According to SevenNet-0 (machine-learned potential), Fe3Ir (space group Pm-3n) (remark: without LO-TO splitting) has a top zone-centre optical mode of 322 cm⁻¹. At the PBEsol level, Sr2Mn2OTe2F2 (space group I4/mmm) (remark: without LO-TO splitting) shows a top zone-centre optical mode of 331 cm⁻¹. According to r2SCAN, S7 Sc2 Si2 (space group C2/m) (remark: without LO-TO splitting) has a top zone-centre optical mode of 550 cm⁻¹. At the SevenNet-l3i5 (machine-learned potential) level, Ti4C2PS (space group P-6m2) (remark: without LO-TO splitting) shows a top zone-centre optical mode of 590 cm⁻¹.